Compound & System & Functional & Remark & O 1s XPS binding energy shift (initial-state approximation) referenced to the mean of all O sites in the defect-free film [eV] & Initial-state ΔBE(O 1s) vs. the same atom without the defect [eV] \\
\hline
amorphous InGaZnO4 & O atom (bonded to 1 In, 1 Ga and 2 Zn; 3.59 Å from the defect) at an O vacancy (charge +2; the missing O was bonded to 1 In, 1 Ga and 2 Zn; nearest metals Zn at 1.9 Å, Ga at 2.1 Å, Zn at 2.5 Å, In at 3.0 Å and Ga at 3.1 Å) & r2SCAN meta-GGA & not checked against measurements; a learned potential made the glass; without the cell's charged background, about 0.2 eV higher per unit of positive charge; with the core hole its sign may differ & 0.07 & 0.06 \\